DFT results

| Formula | Space group | System | Functional | Result |
|---|---|---|---|---|
| θ-Al2O3 | C2/m | Si substituting for Al neighboring Si substituting for Al, charge 0, Cs symmetry, atom: one of the defect's two Si, with 4 O and 1 Si as neighbours | r2SCAN | Einstein frequency along the stiffest axis (all other atoms fixed) 558 cm-1; ν̃_E (intermediate-stiffness axis, all other atoms fixed) 527 cm-1; Einstein-oscillator wavenumber ν̃_E for one atom vibrating along its axis of smallest force constant in an otherwise rigid lattice 448 cm-1 |
| HfO2 (hafnium oxide) | Pca21 | Ta substituting for Hf neighboring C substituting for O, charge +3, at a 3-fold site of O, C1 symmetry, atom: the defect's C, with 2 O, 1 Ta and 1 Hf as neighbours | r2SCAN | Einstein frequency along the stiffest axis (all other atoms fixed) 905 cm-1; ν̃_E (intermediate-stiffness axis, all other atoms fixed) 612 cm-1; Einstein-oscillator wavenumber ν̃_E for one atom vibrating along its axis of smallest force constant in an otherwise rigid lattice 536 cm-1 |
| 4H-SiC | P63mc | B on C's site, 4H polytype, charge 0, nearly C3v symmetry, atom: the defect's B, with 4 Si as neighbours | HSE06 at r²SCAN's lattice | highest single-atom vibrational wavenumber in a 96-site cell with one k-point and all other atoms frozen 756 cm-1 |
| h-BN | P63/mmc | N on B's site next to O on N's site, at the measured lattice, charge +1, Cs symmetry, atom: the defect's N, with 2 N as neighbours | HSE06 | Einstein frequency along the stiffest axis (all other atoms fixed) 1042 cm-1 |
| wurtzite GaN | P63mc | interstitial F next to interstitial F, charge -1, Cs symmetry, atom: the defect's F with the shorter distance to its nearest Ga, with 3 Ga and 1 N as neighbours | r2SCAN | Einstein frequency along the stiffest axis (all other atoms fixed) 491 cm-1; ν̃_E (intermediate-stiffness axis, all other atoms fixed) 367 cm-1; Einstein-oscillator wavenumber ν̃_E for one atom vibrating along its axis of smallest force constant in an otherwise rigid lattice 300 cm-1 |
| wurtzite AlN | P63mc | C on N's site, charge +4, Cs symmetry, atom: the defect's C, with 1 N and 2 Al as neighbours | r2SCAN | Einstein frequency along the stiffest axis (all other atoms fixed) 1076 cm-1; ν̃_E (intermediate-stiffness axis, all other atoms fixed) 463 cm-1; Einstein-oscillator wavenumber ν̃_E for one atom vibrating along its axis of smallest force constant in an otherwise rigid lattice 307 cm-1 |
| HfZrO4 | Pc | N on O's site next to N on O's site, polar orthorhombic phase, Hf and Zr in alternate (001) planes, charge +3, at a 3-fold site of O and a 4-fold site of O, C1 symmetry, atom: the other of the defect's two N, with 1 N, 1 Hf and 1 Zr as neighbours | r2SCAN | Einstein frequency along the stiffest axis (all other atoms fixed) 1347 cm-1; ν̃_E (intermediate-stiffness axis, all other atoms fixed) 567 cm-1; Einstein-oscillator wavenumber ν̃_E for one atom vibrating along its axis of smallest force constant in an otherwise rigid lattice 318 cm-1 |